formula; space group; case; measured; functional; result
Hf3MoIr2; Cmmm; -; -; DFT (r2SCAN); "density 16.11 g/cm³; mean distance to the nearest neighbour 2.822 Å; lattice constant a 4.576 Å; lattice constant b 13.74 Å; lattice constant c 3.330 Å; mean distance from the Hf site to its 8 nearest neighbours 2.831 Å"
TaTiPd2; No. 99; -; -; DFT-PBEsol; "density of states within about 0.2 eV of the Fermi level 0.485 states/eV per atom; mean Fermi velocity 4.045 10⁵ m/s; shear modulus (Hill average) 72.50 GPa; Young's modulus (Hill average) 193.3 GPa; elastic constant C11 244.3 GPa; elastic constant C12 178.8 GPa"
ordered In0.75Ga0.25P0.5As0.5; No. 38; shear strain of +2.25% between the [100] and [010] directions; -; GW (G0W0 from HSE06); computed band gap 0.94 eV
LuFe2Si2; No. 139; -; -; DFT (r2SCAN); lowest optical phonon at the zone centre (negative if imaginary) 119.5 cm⁻¹
Cu3AsTe2Se2; No. 5; -; -; hybrid DFT (HSE06); density of states within about 0.2 eV of the Fermi level 0.098 states/eV per atom
scheelite-type SrMoO4; I41/a; -; -; DFT (r2SCAN); highest zone-centre vibration of the computed cell 897.3 cm⁻¹
ordered Hf0.5Zr1.5Hg; No. 99; with the lattice vectors of HfZr3Pt2; -; DFT (r2SCAN); density of states within about 0.2 eV of the Fermi level 0.835 states/eV per atom
boron nitride (BN); No. 216; -; a = 3.615 Å (cubic (fcc)), density 3.47 g/cm³ (zinc blende (c-BN)); hybrid DFT (HSE06); "lattice constant a 3.596 Å; density 3.544 g/cm³; mean distance to the nearest neighbour 1.557 Å; shortest distance from N to its first shell of neighbours 1.557 Å; longest distance from N to its first shell of neighbours 1.557 Å"
ZrTi4Mn; No. 2; -; -; DFT-PBEsol; volume 16.3 Å³/atom
AgHg2InSe3S; No. 8; -; -; HISS+SOC; volume 27.3 Å³/atom
Ga4N3As; P3m1; +1.5% biaxial strain in the (10-10) plane; -; DFT-PBEsol; computed band gap 0.00 eV
ordered BeSnP1.5As0.5; No. 5; (001)-plane biaxial strain: +1.2%; -; hybrid DFT (HSE06); computed band gap 1.45 eV